Within HSE06 on r2SCAN geometries, a Ga atom (bonded to 5 O; to 4 O without the defect; 3.17 Å from the defect) at an O vacancy (charge +2; the missing O was bonded to 1 Ga and 2 Zn; nearest metals Zn at 2.1 Å, Ga at 2.1 Å, Zn at 2.9 Å, In at 2.9 Å and Ga at 3.1 Å) in a-InGaZnO₄ (cooling rate 3 K/ps) (remark: such values missed their lab check; a learned potential made the glass; includes a lasting rearrangement of the glass) is found to have a quadrupole interaction constant C_Q of the ⁷¹Ga nucleus of 20.0 MHz.

Within RPBE//r2SCAN+rVV10, the reaction 1/2 O2(g) → O(surface) on Pd(111) + 15.3 O/nm² (adsorbed on the bare surface) (cell area 0.79 nm²) (remark: r2SCAN+rVV10 missed its lab check; a rebuilt layer, which a real surface needn't reach; its electronic state is in doubt; r2SCAN+rVV10's magnetism here may be an artefact) is found to have an average reaction energy from zero to this coverage of -0.31 eV and an average reaction energy from 11.5 per nm² to this coverage of -0.17 eV.

B3-type AlN with cation-site occupancies of 4.17% B and 4.17% Lu (σ = 0, single SQS configuration, Al₄₄B₂Lu₂N₄₈) was studied in r2SCAN+rVV10, where its crystal volume per cation-sublattice site equals 20.81 Å3.

La-doped cubic SrTiO₃ (Pm-3m) with 12.5% of the Sr sites substituted (2.1×10²¹ cm⁻³) (without spin-orbit coupling, periodic arrangement of neutral dopant atoms, undoped bulk r2SCAN cell dimensions) was studied in r²SCAN (remark: not checked against measurements; forms that distort the whole host were lower), where its v_doped/v_undoped (band velocity at the Fermi surface, supercell folding corrected) equals 0.96, its unfolded spectral weight at the Fermi level equals 98 %, its fraction of the band's weight on lanthanum at the Fermi surface equals 1.0 % and its host band weight on the substitution site before doping (at the Fermi surface) equals 0.1 %.

The beryllium–nitrogen complex (Be_Ga–N_As) in GaAs (-1 charge state, C_3v configuration) was studied in r²SCAN, where its length of the N–Be bond at the defect center in a supercell of 64 lattice sites with single-k-point sampling equals 1.776 Å and its total spin moment m_spin equals 0 Bohr magnetons.

Within optB88-vdW//rev-vdW-DF2, Hf(HCl)(NH)Cl₃* formation from Hf(NH₂)Cl₄* on Hf/N-terminated HfN(100) (remark: this method puts whole depositions too far uphill) is found to have a ΔrE for separately adsorbed species of 1.81 eV.

The copper–silicon complex (Cu_Zn–Si_Zn) in ZnO (charge +2, spin 1/2, about C1 symmetry, nucleus: Si with 4 O at 1.64 to 1.67 Å, part of the defect, 3.54 Å from the atom with the most spin) was studied in PBEsol on HSE06 geometries, where its spin density integrated over the atom's Voronoi cell equals 0.000 electrons.

Within transition-state theory on HSE06-D3(BJ)//r2SCAN+rVV10 with a ωB97M-V cluster correction, the reaction O-Si(SiCl3)Cl2* + H2O + NH3 → O-Si(SiCl3)Cl(OH)* + NH3·HCl (co-reactant's ligand exchange; following O-H* + Si2Cl6 → O-Si(SiCl3)Cl2* + HCl; the grafted Si is bonded to one O of the surface; SiCl3 = trichlorosilyl) on α-cristobalite SiO₂(101) slab with 4.9 single Si–OH groups per square nanometer of surface (simulation cell of area 1.63 nm²) (remark: r2SCAN+rVV10 missed its lab check on barriers; the products lie above the transition state) is found to have a lg(k/s⁻¹) for passage over the barrier from the adsorbed state at 100 °C of 10.0, a lg(k/s⁻¹) for passage over the barrier from the adsorbed state at 200 °C of 10.5, a lg(k/s⁻¹) for passage over the barrier from the adsorbed state at 300 °C of 10.8 and a lg(k/s⁻¹) for passage over the barrier from the adsorbed state at 400 °C of 11.0.

Within LC-ωPBE-D3(BJ)/SMD//B3LYP-D4, the aqueous cleavage of the Ga-O bond of Ga(OH)F(H2O)-OGa(OH)2(H2O) (a cluster model of Ga2O3) by H3PO4 (3 further explicit waters, etchant at 1 mol/L, a path on which the metal first binds the new group) (remark: this method missed its lab check; the metal has fewer neighbors than in many solids, so may react far more easily than its film; the metal may hold too few waters; ωB97M-V's barriers on metals are below measured ones; forms with a further bridge, which can be much lower, were left out) is found to have a ΔG‡ at 25 °C (maximum rise in G from the reactants or any prior minimum) of 53.4 kJ mol⁻¹ and a log10 of the pseudo-first-order Eyring rate constant per bond in s⁻¹ at 25 °C and 1 mol/L etchant of 3.4.

Nitrogen replacing arsenic (N_As) in InAl₃As₄ (P-43m) (ordered phase of the alloy) was studied in HSE06, where its shortest N–Al separation, defect charge 0 equals 1.98 Å, its N displacement from the ideal lattice site, charge state 0 equals 0.06 Å, its shortest N–Al separation, defect charge -2 equals 1.86 Å and its N displacement from the ideal lattice site, charge state -2 equals 0.58 Å.

inward diffusion of S at the Al-terminated γ-TiAl(110) surface (indices of the four-atom cell, 1.5 S atoms/nm², from its most stable site up to 2.15 Å deep to that 2.15 to 5 Å deep) was studied in r2SCAN+rVV10 + harmonic transition-state theory on rescaled rev-vdW-DF2 geometries and vibrations (remark: not checked against measurements; the slab may have a lower magnetic state; metastable, as a structure with a displaced host atom lies lower), where its decimal logarithm of the rate constant k in reciprocal seconds at 200 °C equals -13.4, its decimal logarithm of the rate constant k in reciprocal seconds at 300 °C equals -8.8 and its decimal logarithm of the rate constant k in reciprocal seconds at 400 °C equals -5.5.

A Zn atom (bonded to 4 O at 1.90 to 2.11 Å) in amorphous In-Zn oxide (In:Zn = 1:5) (defect-free, quenched sample 3) was studied in LAK on r2SCAN geometries (remark: such values missed their lab check; a learned potential made the glass), where its C_Q(⁶⁷Zn) equals -26.0 MHz.

The tungsten–vacancy complex (W_Hf–V_O) in HfZrO₄ (Pc) (polar orthorhombic phase, Hf and Zr in alternate (001) planes, charge -1, spin 1/2, on the O site with 1 Hf and 2 Zr at a mean 2.11 Å, about C1 symmetry, nucleus: Zr with 7 O at 2.03 to 2.32 Å, 3.44 Å from the atom with the most spin) was studied in HSE06 (remark: hardly checked against measurements for such a metal; this charge is never the stable one; the ground state is unsure; the isotropic part is numerically unsure by about 3 MHz; the isotropic part lacks core polarization), where its ⁹¹Zr isotropic hyperfine coupling constant equals -7.21 MHz.

The yttrium–zinc complex (Y_Al–Zn_Al) in AlN (charge 0, spin 1/2, about Cs symmetry, nucleus: Al with 4 N at 1.85 to 1.89 Å, 1.87 Å from the atom with the most spin, mean of 2 alike) was studied in PBEsol on HSE06 geometries (remark: the isotropic part lacks core polarization), where its isotropic ²⁷Al HFCC equals -15.0 MHz and its axial part b of the aluminum-27 hyperfine interaction (A∥ = A_iso + 2b) equals 0.41 MHz.

a short-circuited W(110)/ZrO₂(001)/W(110) capacitor with a polar Pca2_1 film (8 cation planes thick, bcc W strained to fit the film, abrupt single-domain model, polarization counted from cubic fluorite, with 1/2 O added for each outermost cation at its top interface, polarized away from the top interface) was studied in PBEsol on r2SCAN+rVV10 geometries (remark: not checked against measurements; includes any change in the interface's reconstruction), where its excess-oxygen formation energy at the initially stoichiometric interface (uncorrected, chemical potential set by O₂ at 0 K) equals -3.94 eV per O added.

The calcium–vacancy complex (Ca_Ga–V_Ga) in monoclinic Ga₂O₃ (Ga sites: CN = 4 to O, d_avg = 1.84 Å, and CN = 4 to O, d_avg = 1.84 Å, M = 4 μB (q = +2), 3 μB (q = +1), metastable at q = +1) was studied in r²SCAN (remark: it has rearranged away from the named sites; one charge is never the lowest (negative U); the same atoms are lower as another defect; the spin is unsure; one charge would lose its carrier to a band; from an extrapolated curve; such values missed their lab check), where its relaxation energy in charge state +2, from the equilibrium geometry of charge state +1 equals 0.72 eV and its electron–phonon coupling strength (Huang–Rhys factor) in charge state +2, from the geometry of charge state +1 equals 18.

A surface Mo atom (bonded to 10 Mo, and to Cl of the adsorbate; level with the adsorbate-free surface's top heavy atom; one of 4 alike) beside reacted AlMeCl2 (split into CH3Al (on Mo) and 2 × Cl (on Mo)) on bare Mo(110) (coverage 0.89 per nm²) was studied in RPBE ΔSCF on r2SCAN+rVV10 geometries (remark: its lab check passed, but had no case like this; other products may be lower), where its Mo 3d5/2 binding energy (referenced to the Fermi level, calibrated to one measured line) equals 227.72 eV and its Mo 3d5/2 core-level shift with respect to the substrate line equals -0.17 eV.

The reaction SiH3Cl(g) → SiH2Cl* + H* (dissociative adsorption) at neighbouring atoms of two dimers in one row (bare Si and bare Si) on otherwise H-covered Si(001)-2×1 (2.36 nm² cell) was studied in r2SCAN+rVV10 (remark: this method missed its lab check on barriers; a barrierless path may exist), where its barrier height referenced to the adsorbed state equals 0.06 eV, its ETS − E(separated reactants) equals -0.27 eV, its reverse barrier equals 2.25 eV and its overall energy barrier (largest rise from any state to a later one) equals 0.06 eV.

monoclinic (P21/c) ZrO2 with Al on 6.25% of the cation sites and Cl on 3.12% of the anion sites (stress-free, one quasi-random Zr30Al2O62Cl2 cell) was studied in r2SCAN+rVV10, where its average Bader charge of Al equals 2.59 e, its average Bader charge of Zr equals 2.68 e, its average Bader charge of O equals -1.35 e and its average Bader charge of Cl equals -0.76 e.

Silicon replacing gallium (Si_Ga) in GaP (charge +1, Td symmetry, atom: the defect's Si, with 4 P as neighbours) was studied in r²SCAN, where its maximum eigenvalue of the atom's 3×3 on-site Hessian block (all other atoms frozen) equals 14.1 eV/Å², its self-force constant along the middle principal axis with the rest of the lattice frozen equals 14.1 eV/Å² and its lowest eigenvalue of the single-atom Hessian (all other atoms frozen) equals 14.1 eV/Å².

A Ga atom (neighbours O at 1.80, 1.82, 1.84 and 1.94 Å; nearest metal In at 3.01 Å; 2.23 Å from the defect) at an O vacancy (charge +2; the missing O was bonded to 3 In and 1 Ga; nearest metals Ga at 2.2 Å, In at 2.3 Å, In at 2.8 Å and Ga at 3.9 Å) in amorphous multicomponent oxide with In, Ga and Zn cations in a mole ratio of 10:1:1 was studied in LAK ΔSCF on r2SCAN geometries (remark: not checked against measurements; a learned potential made the glass; includes a lasting rearrangement of the glass; without the cell's charged background, about 0.2 eV higher per unit of positive charge), where its Ga 2p core-level shift (CLS) from the mean Ga binding energy in the pristine film equals 0.37 eV.

Within LAK on r2SCAN geometries, an In atom (bonded to 5 O; 3.98 Å from the defect) at an O vacancy with one H 2.8 Å away (charge -1; as H on metal; the missing O was bonded to 4 In; the metals nearest to the vacant site are In at 1.8 Å, In at 2.1 Å, In at 2.1 Å, In at 2.6 Å and In at 3.7 Å) in amorphous In2O3 (remark: such values missed their lab check, which had only other elements; a learned potential made the glass; it may ionize in a larger cell; metals trap two of the electrons, and in HSE06 such forms are almost never as stable as charge +1) is found to have a ¹¹⁵In NQCC (C_Q) of 126 MHz.

A Ti atom (in Br3Ti; bonded to 3 Br, and to 2 O of the surface) of the adsorbed product of the step O-H* + TiBr4 → O-TiBr3* + HBr on (001)-oriented anatase TiO₂ after surface hydroxylation (4.7 × 10¹⁴ terminal OH groups/cm²) (adsorbed at a surface density of 0.78 × 10¹⁴ per cm²) was studied in r2SCAN ΔSCF on r2SCAN+rVV10 geometries (remark: not checked against measurements; the real surface's full reconstruction is left out; the product may have lower forms; less sure for a transition metal in a compound), where its Ti 2p3/2 binding energy shift relative to Ti bonded to 4 Br in gas-phase TiBr₄ equals -1.13 eV, its Ti 2p3/2 CLS in the initial-state approximation, relative to Ti bonded to 4 Br in an isolated TiBr₄ molecule equals -0.07 eV and its Ti 2p3/2 final-state shift (screening part only) vs. Ti bonded to 4 Br in TiBr₄(g) equals -1.06 eV.

A recoiling Ga atom in GaSb (F-43m) (bonded to 4 Sb, 144-atom cell at 0 K, kicked about 3° off [110], 38° from pointing at a bonded neighbour, on a line that passes 0.2 Å from the Ga atom 4.3 Å ahead) was studied in r2SCAN molecular dynamics (remark: not checked against measurements), where its stored energy E_stored of the relaxed displacement damage from a primary knock-on atom of 8.29 eV equals 4.06 eV.